Relaxed structures from a DFT study of these cases:
- cleavage on the (100) plane of CoSi2 (Fm-3m); fluorite-type structure
- the (100) surface of CoSi2 (Fm-3m); fluorite-type structure

They can include metastable forms, forms that only their symmetry keeps from distorting, and reference structures, such as a clean host or a free molecule. Many lattices were held, and may come from another functional. Learned potentials proposed many of the starting structures, and made any amorphous part.

A slab (12 Co and 24 Si atoms), relaxed in r2SCAN with the first 10 atoms held:
36
Lattice="3.7567 0 0 0 7.5133 0 0 0 28.4" pbc="T T F"
Si 1.877 0 12.891
Si 3.755 1.878 12.891
Si 1.877 3.757 12.891
Si 3.755 5.635 12.891
Co 3.755 0 14.219
Co 3.755 3.757 14.219
Si 1.877 0 15.547
Si 3.755 1.878 15.547
Si 1.877 3.757 15.547
Si 3.755 5.635 15.547
Si 3.755 1.878 7.185
Si 1.877 3.77 7.364
Si 1.877 7.5 7.364
Si 3.755 5.635 7.638
Co 3.755 0.102 8.837
Co 3.755 3.655 8.837
Co 1.877 1.878 8.93
Si 1.877 3.826 10.23
Si 3.755 5.635 10.182
Si 1.877 7.444 10.23
Si 3.755 1.878 10.32
Co 1.877 1.878 11.527
Co 1.877 5.635 11.524
Co 1.877 1.878 16.911
Co 1.877 5.635 16.913
Si 3.755 1.878 18.117
Si 1.877 3.826 18.207
Si 1.877 7.444 18.207
Si 3.755 5.635 18.255
Co 1.877 1.878 19.507
Co 3.755 0.102 19.601
Co 3.755 3.655 19.601
Si 3.755 5.635 20.799
Si 1.877 3.77 21.074
Si 1.877 7.5 21.074
Si 3.755 1.878 21.252
